Computed values

According to r2SCAN, monoclinic HgPt<sub>7</sub>O<sub>16</sub> [C2/m] has a theoretical density of 11.40 g cm⁻³, a formation energy with respect to competing phases of 76 meV atom⁻¹, an E<sub>coh</sub> of 4.05 eV per atom and a density of states at the Fermi level of 0.19 per eV per atom.

At the r2SCAN level, rhombohedral CdSnF<sub>6</sub> [R-3] shows a theoretical density of 4.78 g cm⁻³, a formation energy with respect to competing phases of -72 meV atom⁻¹ and an E<sub>coh</sub> of 3.85 eV per atom.

According to r2SCAN, SrSmAl6 [P-6m2, no. 187] has a theoretical density of 3.79 g cm⁻³, a formation energy with respect to competing phases of 67 meV atom⁻¹ and a density of states at the Fermi level of 0.40 per eV per atom.

At the r2SCAN level, Ca3Ga3TaSi2O14 [P321] shows a theoretical density of 4.63 g cm⁻³, a formation energy with respect to competing phases of 4 meV atom⁻¹ and an E<sub>coh</sub> of 6.03 eV per atom. When it is measured, the density is 4.63 g/cm³ (langasite type, single crystal, 298 K).

At the r2SCAN level, tetragonal Na<sub>3</sub>WO<sub>4</sub>Cl [P4/nmm] shows a theoretical density of 3.95 g cm⁻³, a formation energy with respect to competing phases of 3 meV atom⁻¹ and an E<sub>coh</sub> of 4.93 eV per atom.

At the r2SCAN level, normal spinel lithium tetrachlorozincate shows a theoretical density of 2.67 g cm⁻³, a formation energy with respect to competing phases of -4 meV atom⁻¹ and an E<sub>coh</sub> of 3.18 eV per atom.

At the r2SCAN level, hexagonal W<sub>2</sub>MoC<sub>3</sub> [P-62m] shows a theoretical density of 13.31 g cm⁻³, a formation energy with respect to competing phases of 0 meV atom⁻¹, an E<sub>coh</sub> of 7.57 eV per atom and a density of states at the Fermi level of 0.16 per eV per atom.

According to PBE, L12 La<sub>3</sub>In [Pm-3m] has a theoretical density of 6.75 g cm⁻³, a formation energy with respect to competing phases of -25 meV atom⁻¹, an E<sub>coh</sub> of 4.06 eV per atom and a density of states at the Fermi level of 1.71 per eV per atom.

At the r2SCAN+rVV10 level, CuZrGeTe3 [R3m] shows a theoretical density of 6.47 g cm⁻³, an E<sub>coh</sub> of 4.00 eV per atom and a density of states at the Fermi level of 0.311 per eV per atom.

At the r2SCAN+rVV10 level, L12 TiPd3 [Pm-3m] shows a theoretical density of 10.45 g cm⁻³, a formation energy with respect to competing phases of 9 meV atom⁻¹, an E<sub>coh</sub> of 5.22 eV per atom and a density of states at the Fermi level of 0.29 per eV per atom.

According to r2SCAN, Ac2Pt [Fd-3m] has a theoretical density of 9.07 g cm⁻³, a formation energy with respect to competing phases of 18 meV atom⁻¹, an E<sub>coh</sub> of 5.12 eV per atom and a density of states at the Fermi level of 1.14 per eV per atom.

At the r2SCAN level, trigonal Ti<sub>4</sub>Al<sub>2</sub>CN [P-3m1] shows a theoretical density of 4.19 g cm⁻³, a formation energy with respect to competing phases of 4 meV atom⁻¹, an E<sub>coh</sub> of 5.83 eV per atom and a density of states at the Fermi level of 0.52 per eV per atom. In the lab, Ti2AlC0.5N0.5 (alloy, 211 MAX phase, P63/mmc) shows a density of 4.2 g/cm³.

At the r2SCAN level, triclinic ThGe(PO<sub>4</sub>)<sub>2</sub> [P-1] (no spin) shows a theoretical density of 5.21 g cm⁻³ and an E<sub>coh</sub> of 5.94 eV per atom.

According to r2SCAN+rVV10, tetragonal Li<sub>2</sub>HgO<sub>2</sub> [I4/mmm] has a theoretical density of 7.22 g cm⁻³, a formation energy with respect to competing phases of 100 meV atom⁻¹ and an E<sub>coh</sub> of 3.32 eV per atom.

At the r2SCAN level, hexagonal YNi<sub>2</sub>Ir<sub>3</sub> [P6/mmm] shows a theoretical density of 13.89 g cm⁻³, an E<sub>coh</sub> of 6.24 eV per atom and a density of states at the Fermi level of 0.77 per eV per atom.

At the r2SCAN+rVV10 level, KF [Fm-3m] shows a theoretical density of 2.62 g cm⁻³, a formation energy with respect to competing phases of -562 meV atom⁻¹ and an E<sub>coh</sub> of 3.87 eV per atom. Experimentally, it has a density of 2.5 g/cm³ (NaCl structure) and a cohesive energy of 3.8 eV per atom (from formation heats).